Computed values

cubic La12Co6Sb [Im-3]; r2SCAN; mean Bader charge (La) 0.88 e; mean Bader charge (Co) -1.36 e; mean Bader charge (Sb) -1.81 e
Ba6Ge2O [P21/c]; r2SCAN; electrons per atom (filled shells, O 2p) 5.3; band centre from the valence band top (filled shells, O 2p) -4.00 eV